Computed values

Task: estimate the r²SCAN+rVV10 result for K3Au3Sb2 [R-3m].
Answer: B_0 25 GPa

Q: What does r²SCAN+U give for Ba3Mo2O8 [C2]?
A: The shear elastic modulus is 25 GPa and the E is 65 GPa.

Q: What does DFT-r2SCAN give for a (113)-oriented Fe5Ga3Ge2 surface [Cmcm]?
A: The surface energy σ is 1.5 J m⁻².

Q: What does DFT-r2SCAN give for BaPb2Cl6 [P-31m]?
A: The theoretical density is 4.03 g cm⁻³, the ΔE vs. competing phases is 64 meV per atom and the crystal binding energy relative to isolated atoms is 3.57 eV/atom.

Task: estimate the DFT-r2SCAN result for MgZr4O9 [C2/m].
Answer: shear elastic modulus 75 GPa and E 197 GPa

Q: What does HSEsol give for Cs3AuPb4 [Pmmn]?
A: The formation energy is -0.3 eV/atom.

Q: What does r²SCAN+DMFT at 600 K with a fixed double counting, paramagnetic give for Fe2GaSi [P4/mmm]?
A: The calculated paramagnetic-phase band gap from dynamical mean-field theory is 0.0 eV, the DMFT quasiparticle mass enhancement m*/m_b is 1.40, the DMFT Sommerfeld coefficient C_el/T per formula unit is 9.2 mJ/(mol K²), the maximum root-mean-square z component of the instantaneous local moment in DMFT is 1.60 μB and the largest dynamically screened local magnetic moment along a single axis in the paramagnetic phase (DMFT) is 0.20 μB.

Q: What does DFT-r2SCAN give for Mn2AlCr3S8 [R-3m]?
A: The average volume per atom is 18 A^3/atom.

Q: What does DFT-r2SCAN give for Ca2ZnGe3 [P6_3/mmc]?
A: The theoretical density is 4.52 g cm⁻³, the ΔE vs. competing phases is 17 meV per atom, the crystal binding energy relative to isolated atoms is 3.45 eV/atom and the Fermi-level density of states is 0.11 per eV per atom.

Task: estimate the derived from r²SCAN and from the RPA on formation and cohesion (on r²SCAN's orbitals) result for Sr3Ta2O7 [I4/mmm].
Answer: absolute deviation of the functional's formation energy E_f from the RPA value 0.027 eV/atom

Task: estimate the DFT-r2SCAN result for orthorhombic antiperovskite Sr3SiO.
Answer: shear elastic modulus 36 GPa and E 87 GPa

Q: What does diffusion Monte Carlo on cohesion (with LDA's fixed nodes, against r²SCAN+rVV10) give for Rb2BaCl6 [P-1]?
A: The diffusion Monte Carlo correction to the cohesive energy is 0.01 eV/atom.

Q: What does DFT-r2SCAN give for Sr2GaIrO6 [C2/m] (remark: the magnetic order is undecided)?
A: The site magnetic moment (max.) is 0.76 μB, the volume magnetization μ_0M is 0.00 T, the abs((N_↑ − N_↓)/(N_↑ + N_↓)) at E_F is 0.00 % and the energy of the lowest non-ferromagnetic order relative to the ferromagnetic state is -1 meV per magnetic atom.

Q: What does r²SCAN+DMFT at 600 K, paramagnetic give for Ti3SiN2 [P6_3/mmc]?
A: The DMFT quasiparticle mass enhancement m*/m_b is 1.15, the equal-time local moment from DMFT is 1.537 μB, the long-lived local magnetic moment (DMFT) is 0.07 μB and the calculated paramagnetic-phase band gap from dynamical mean-field theory is 0.0 eV.

Task: estimate the DFT-HSE06 result for KTlSe3 [Cmc2_1].
Answer: calculated E_gap 1.1 eV

Q: What does DFT-r2SCAN give for a (10-10)-oriented NbAg2 surface [P6/mmm]?
A: The surface energy σ is 1.8 J m⁻².

Q: What does DFT-r2SCAN give for MgB2C2 [Cmce]?
A: The B_0 is 165 GPa.

Task: estimate the DFT-r2SCAN result for CuZn2AlSe4 [Pmn2_1].
Answer: average volume per atom 22 A^3/atom

Q: What does DFT-r2SCAN give for the (101) surface of ScPdGa [Pnma]?
A: The E_vac − E_F is 3.7 eV.

Q: What does DFT-HSE06 give for MgVO3 [Cmcm]?
A: The calculated E_gap is 4.0 eV.

Q: What does rev-vdW-DF2 give for KCl5 [P-1]?
A: The net magnetic moment μ is 0.0 μ_B/atom.

Q: What does PBEsol+DMFT at 600 K, paramagnetic give for MnV2O4 [Fd-3m]?
A: The equal-time local moment from DMFT is 4.818 μB, the long-lived local magnetic moment (DMFT) is 4.80 μB and the calculated paramagnetic-phase band gap from dynamical mean-field theory is 0.8 eV.

Task: estimate the DFT-r2SCAN result for Ba3Ir2O9 [R-3c].
Answer: theoretical density 7.65 g cm⁻³, ΔE vs. competing phases -27 meV per atom and crystal binding energy relative to isolated atoms 5.19 eV/atom

Q: What does DFT-r2SCAN give for a (001)-oriented NdTh5 surface [P4/mmm]?
A: The surface energy σ is 0.9 J m⁻².